DFT results

Within HSE06 on r2SCAN geometries, InGaZnO4 in the R3m structure with 11.1% Re occupancy of the Ga positions (dopant density 1.4×10²¹ cm⁻³) (crystal with Ga and Zn in separate layers, periodic array of neutral dopants, at the undoped r2SCAN lattice, site symmetry m, no spin-orbit coupling) (remark: not checked against measurements; another form is close in energy, and other methods may prefer it) is found to have a ratio of doped to pristine conduction band velocity where EF would lie with one electron per dopant, corrected for the array's zone folding of 0.96, a Bloch character of the unfolded conduction band at the filling level for one electron per dopant atom of 94 %, a Re character of the conduction band at the Fermi level corresponding to one electron per dopant of 3.2 % and a fraction of the conduction band on the replaced host atom prior to doping, at the filling level for one electron per dopant of 1.8 %.
Within LAK on r2SCAN geometries, Sb-site-doped GaSb (F-43m) with 5.5×10²⁰ C atoms per cm³ (3.12% of that sublattice) (periodic array of neutral dopants, at the undoped r2SCAN+rVV10 lattice, no spin-orbit coupling) (remark: not checked against measurements) is found to have a doped-to-undoped band velocity ratio at the Fermi surface, corrected for supercell band folding of 0.97, a fraction of spectral weight remaining in the unfolded band at the Fermi surface (FS) of 91 %, a proportion of the band's wavefunction weight on C sites at E = EF of 0.7 % and a pre-doping band weight on the replaced atom at EF of 2.4 %.
c-SrTiO3:La (Pm-3m) with La_Sr on 6.25% of Sr sites, 1.0×10²¹ cm⁻³ (periodic array of neutral dopants, at the undoped r2SCAN lattice, no spin-orbit coupling) was studied in TASK on r2SCAN geometries (remark: not checked against measurements; forms that distort the whole host were lower), where its doped-to-undoped band velocity ratio at the Fermi surface, corrected for supercell band folding equals 0.98, its fraction of spectral weight remaining in the unfolded band at the Fermi surface (FS) equals 99 %, its proportion of the band's wavefunction weight on La sites at E = EF equals 0.3 % and its pre-doping band weight on the replaced atom at EF equals 0.1 %.
Within r²SCAN, Ge-doped MgZnO2 (Pmc2₁), 12.5% Ge_Zn, 2.6×10²¹ cm⁻³ (ordered alloy, periodic array of neutral dopants, at the undoped r2SCAN lattice, site symmetry m, no spin-orbit coupling) (remark: not checked against measurements; the host is distorted throughout the cell; another form is close in energy, and other methods may prefer it) is found to have a ratio of doped to pristine conduction band velocity where EF would lie with one electron per dopant, corrected for the array's zone folding of 0.80, a Bloch character of the unfolded conduction band at the filling level for one electron per dopant atom of 78 %, a Ge character of the conduction band at the Fermi level corresponding to one electron per dopant of 7.1 % and a fraction of the conduction band on the replaced host atom prior to doping, at the filling level for one electron per dopant of 3.9 %.
InGaZnO4 (R3m) with B on 11.1% of the Zn sites (1.4×10²¹ cm⁻³) (crystal with Ga and Zn in separate layers, periodic array of neutral dopants, at the undoped r2SCAN lattice, site symmetry m, no spin-orbit coupling) was studied in TASK on r2SCAN geometries (remark: not checked against measurements; another form is close in energy, and other methods may prefer it), where its doped-to-undoped band velocity ratio at the Fermi surface, corrected for supercell band folding equals 0.98, its fraction of spectral weight remaining in the unfolded band at the Fermi surface (FS) equals 94 %, its proportion of the band's wavefunction weight on B sites at E = EF equals 0.4 % and its pre-doping band weight on the replaced atom at EF equals 0.8 %.
Within r²SCAN, aluminum-doped α-Ga2O3, R-3c, with Al substituting for 1.56% of the Ga atoms (6.5×10²⁰ /cm³) (periodic array of neutral dopants, at the undoped r2SCAN lattice, no spin-orbit coupling) (remark: not checked against measurements) is found to have a ratio of doped to pristine conduction band velocity where EF would lie with one electron per dopant, corrected for the array's zone folding of 0.99, a Bloch character of the unfolded conduction band at the filling level for one electron per dopant atom of 100 %, an Al character of the conduction band at the Fermi level corresponding to one electron per dopant of 0.2 % and a fraction of the conduction band on the replaced host atom prior to doping, at the filling level for one electron per dopant of 0.8 %.
Within LAK on r2SCAN+rVV10 geometries, MoSe2 (2H polytype, P63/mmc) containing 3.2×10²⁰ Sb atoms per cm³ on 1% of its Se lattice sites (bulk layered crystal, periodic array of neutral dopants, at the undoped r2SCAN+rVV10 lattice, no spin-orbit coupling) (remark: not checked against measurements) is found to have a doped-to-undoped band velocity ratio at the Fermi surface, corrected for supercell band folding of 0.91, a fraction of spectral weight remaining in the unfolded band at the Fermi surface (FS) of 83 %, a proportion of the band's wavefunction weight on Sb sites at E = EF of 4.8 % and a pre-doping band weight on the replaced atom at EF of 0.3 %.
Within HSE06 on r2SCAN geometries, GaN (space group P63mc) doped with 1.2×10²¹ cm⁻³ B (2.78% of the Ga sublattice) (periodic array of neutral dopants, at the undoped r2SCAN lattice, no spin-orbit coupling) (remark: not checked against measurements) is found to have a ratio of doped to pristine conduction band velocity where EF would lie with one electron per dopant, corrected for the array's zone folding of 0.97, a Bloch character of the unfolded conduction band at the filling level for one electron per dopant atom of 94 %, a B character of the conduction band at the Fermi level corresponding to one electron per dopant of 1.0 % and a fraction of the conduction band on the replaced host atom prior to doping, at the filling level for one electron per dopant of 1.0 %.
AlP (F-43m) with Cd on 1.56% of the Al sites (3.8×10²⁰ cm⁻³) (periodic array of neutral dopants, at the undoped r2SCAN lattice, no spin-orbit coupling) was studied in TASK on r2SCAN geometries (remark: not checked against measurements; its carriers are neither clearly free nor bound), where its doped-to-pristine valence band velocity ratio with band folding removed, at the level reached by one hole per dopant equals 0.76, its Bloch spectral weight retained by the unfolded valence band at the level corresponding to one hole per dopant equals 54 %, its fraction of valence-band states on Cd at the Fermi energy set by one hole per dopant equals 7.4 % and its undoped valence-band weight on the to-be-substituted atom at EF for a hole density equal to the dopant density equals 0.2 %.
InN (space group P63mc) doped with 2.0×10²¹ cm⁻³ Ge (6.25% of the In sublattice) (periodic array of neutral dopants, at the undoped r2SCAN lattice, no spin-orbit coupling) was studied in TASK on r2SCAN geometries (remark: not checked against measurements), where its doped-to-undoped band velocity ratio at the Fermi surface, corrected for supercell band folding equals 0.99, its fraction of spectral weight remaining in the unfolded band at the Fermi surface (FS) equals 91 %, its proportion of the band's wavefunction weight on Ge sites at E = EF equals 4.1 % and its pre-doping band weight on the replaced atom at EF equals 2.4 %.
γ-InSe (R3m) doped with As on 3.12% of the Se sites (5.3×10²⁰ cm⁻³) (bulk layered crystal, periodic array of neutral dopants, site beside 3 In (in its layer's lower half, along z), at the undoped r2SCAN+rVV10 lattice, site symmetry 3m, no spin-orbit coupling) was studied in r2SCAN on r2SCAN+rVV10 geometries (remark: not checked against measurements; another form is close in energy, and other methods may prefer it), where its doped-to-undoped band velocity ratio at the Fermi surface, corrected for supercell band folding equals 0.98, its fraction of spectral weight remaining in the unfolded band at the Fermi surface (FS) equals 70 %, its proportion of the band's wavefunction weight on As sites at E = EF equals 13 % and its pre-doping band weight on the replaced atom at EF equals 2.2 %.
Within HSE06 on r2SCAN geometries, α-phase Ga2O3 (space group R-3c) with 4.17% of the O atoms replaced by Cl (2.6×10²¹ cm⁻³) (periodic array of neutral dopants, at the undoped r2SCAN lattice, no spin-orbit coupling) (remark: not checked against measurements) is found to have a doped-to-undoped band velocity ratio at the Fermi surface, corrected for supercell band folding of 1.01, a fraction of spectral weight remaining in the unfolded band at the Fermi surface (FS) of 96 %, a proportion of the band's wavefunction weight on Cl sites at E = EF of 2.1 % and a pre-doping band weight on the replaced atom at EF of 2.0 %.
Within TASK on r2SCAN geometries, Zn2SnO4 (P4122) doped to 3.1×10²¹ cm⁻³ with W on the Zn sublattice (12.5% of sites) (periodic array of neutral dopants, site beside 6 O, at the undoped r2SCAN lattice, site symmetry 2, no spin-orbit coupling) (remark: not checked against measurements) is found to have a doped-to-undoped band velocity ratio at the Fermi surface, corrected for supercell band folding of 0.93, a fraction of spectral weight remaining in the unfolded band at the Fermi surface (FS) of 95 %, a proportion of the band's wavefunction weight on W sites at E = EF of 2.3 % and a pre-doping band weight on the replaced atom at EF of 1.6 %.
WSe2 (2H polytype, P63/mmc) containing 6.7×10²⁰ Cl atoms per cm³ on 2.08% of its Se lattice sites (bulk layered crystal, periodic array of neutral dopants, at the undoped r2SCAN+rVV10 lattice, no spin-orbit coupling) was studied in HSE06 on r2SCAN+rVV10 geometries (remark: not checked against measurements), where its doped-to-undoped band velocity ratio at the Fermi surface, corrected for supercell band folding equals 0.94, its fraction of spectral weight remaining in the unfolded band at the Fermi surface (FS) equals 86 %, its proportion of the band's wavefunction weight on Cl sites at E = EF equals 2.0 % and its pre-doping band weight on the replaced atom at EF equals 0.5 %.
Within r²SCAN, cubic ZnS:Cl (F-43m) with Cl_S on 3.12% of S sites, 8.0×10²⁰ cm⁻³ (periodic array of neutral dopants, at the undoped r2SCAN lattice, no spin-orbit coupling) (remark: not checked against measurements) is found to have a doped-to-undoped band velocity ratio at the Fermi surface, corrected for supercell band folding of 0.97, a fraction of spectral weight remaining in the unfolded band at the Fermi surface (FS) of 93 %, a proportion of the band's wavefunction weight on Cl sites at E = EF of 3.2 % and a pre-doping band weight on the replaced atom at EF of 1.7 %.
Within TASK on r2SCAN geometries, 4H-SiC (P63mc) with Zn on 2.78% of the C sites (1.3×10²¹ cm⁻³) (periodic array of neutral dopants, site beside 4 Si (hexagonal), at the undoped r2SCAN lattice, site symmetry 3m, no spin-orbit coupling) (remark: not checked against measurements; another form is close in energy, and other methods may prefer it) is found to have a doped-to-pristine valence band velocity ratio with band folding removed, at the level reached by one hole per dopant of 0.92, a Bloch spectral weight retained by the unfolded valence band at the level corresponding to one hole per dopant of 76 %, a fraction of valence-band states on Zn at the Fermi energy set by one hole per dopant of 0.4 % and an undoped valence-band weight on the to-be-substituted atom at EF for a hole density equal to the dopant density of 2.1 %.
Within r²SCAN, a 3C-SiC crystal (F-43m) with 3.0×10²¹ beryllium atoms per cubic centimeter incorporated on 6.25% of its silicon sites (periodic array of neutral dopants, at the undoped r2SCAN lattice, site symmetry -43m, no spin-orbit coupling) (remark: not checked against measurements; another form is close in energy, and other methods may prefer it; the band is ill-defined at some k-points; the mass is rough, as the band is strongly mixed) is found to have a doped-to-undoped band velocity ratio at the Fermi surface, corrected for supercell band folding of 0.92.
MoS2 (2H polytype, P63/mmc) containing 7.7×10²⁰ Sn atoms per cm³ on 4.17% of its Mo lattice sites (bulk layered crystal, periodic array of neutral dopants, at the undoped r2SCAN+rVV10 lattice, site symmetry mm2, no spin-orbit coupling) was studied in HSE06 on r2SCAN+rVV10 geometries (remark: not checked against measurements; another form is close in energy, and other methods may prefer it), where its doped-to-pristine valence band velocity ratio with band folding removed, at the level reached by one hole per dopant equals 0.79, its Bloch spectral weight retained by the unfolded valence band at the level corresponding to one hole per dopant equals 65 %, its fraction of valence-band states on Sn at the Fermi energy set by one hole per dopant equals 0.6 % and its undoped valence-band weight on the to-be-substituted atom at EF for a hole density equal to the dopant density equals 2.9 %.
Within LAK on r2SCAN geometries, α-phase Ga2O3 (space group R-3c) with 6.25% of the Ga atoms replaced by Sn (2.6×10²¹ cm⁻³) (periodic array of neutral dopants, at the undoped r2SCAN lattice, no spin-orbit coupling) (remark: not checked against measurements) is found to have a doped-to-undoped band velocity ratio at the Fermi surface, corrected for supercell band folding of 0.97, a fraction of spectral weight remaining in the unfolded band at the Fermi surface (FS) of 84 %, a proportion of the band's wavefunction weight on Sn sites at E = EF of 16 % and a pre-doping band weight on the replaced atom at EF of 3.3 %.
Within LAK on r2SCAN geometries, InGaZnO4 (R3m) with B on 11.1% of the In sites (1.4×10²¹ cm⁻³) (crystal with Ga and Zn in separate layers, periodic array of neutral dopants, at the undoped r2SCAN lattice, site symmetry m, no spin-orbit coupling) (remark: not checked against measurements; another form is close in energy, and other methods may prefer it) is found to have a ratio of doped to pristine conduction band velocity where EF would lie with one electron per dopant, corrected for the array's zone folding of 0.95, a Bloch character of the unfolded conduction band at the filling level for one electron per dopant atom of 89 %, a B character of the conduction band at the Fermi level corresponding to one electron per dopant of 0.7 % and a fraction of the conduction band on the replaced host atom prior to doping, at the filling level for one electron per dopant of 2.9 %.
Within HSE06 on r2SCAN geometries, Se-site-doped ZnSe (F-43m) with 6.9×10²⁰ N atoms per cm³ (3.12% of that sublattice) (periodic array of neutral dopants, at the undoped r2SCAN lattice, no spin-orbit coupling) (remark: not checked against measurements) is found to have a doped-to-undoped band velocity ratio at the Fermi surface, corrected for supercell band folding of 0.97, a fraction of spectral weight remaining in the unfolded band at the Fermi surface (FS) of 95 %, a proportion of the band's wavefunction weight on N sites at E = EF of 2.3 % and a pre-doping band weight on the replaced atom at EF of 2.5 %.
GaAs (F-43m) at 6.25% P occupancy of the As site (1.4×10²¹ P atoms per cm³) (periodic array of neutral dopants, at the undoped r2SCAN lattice, no spin-orbit coupling) was studied in r²SCAN (remark: not checked against measurements), where its ratio of doped to pristine conduction band velocity where EF would lie with one electron per dopant, corrected for the array's zone folding equals 0.99, its Bloch character of the unfolded conduction band at the filling level for one electron per dopant atom equals 99 %, its P character of the conduction band at the Fermi level corresponding to one electron per dopant equals 3.0 % and its fraction of the conduction band on the replaced host atom prior to doping, at the filling level for one electron per dopant equals 2.4 %.
Within r²SCAN, crystalline silicon (Fd-3m) doped to 1.5×10²¹ cm⁻³ with substitutional beryllium (3.12 atomic percent) (periodic array of neutral dopants, at the undoped r2SCAN lattice, no spin-orbit coupling) (remark: not checked against measurements) is found to have a doped-to-undoped band velocity ratio at the Fermi surface, corrected for supercell band folding of 0.99, a fraction of spectral weight remaining in the unfolded band at the Fermi surface (FS) of 75 %, a proportion of the band's wavefunction weight on Be sites at E = EF of 4.9 % and a pre-doping band weight on the replaced atom at EF of 3.1 %.
Within TASK on r2SCAN geometries, GaAlAs2 (P-4m2) with Si on 6.25% of the Al sites (6.8×10²⁰ cm⁻³) (ordered alloy, periodic array of neutral dopants, at the undoped r2SCAN lattice, no spin-orbit coupling) (remark: not checked against measurements) is found to have a doped-to-undoped band velocity ratio at the Fermi surface, corrected for supercell band folding of 0.94, a fraction of spectral weight remaining in the unfolded band at the Fermi surface (FS) of 94 %, a proportion of the band's wavefunction weight on Si sites at E = EF of 3.8 % and a pre-doping band weight on the replaced atom at EF of 0.7 %.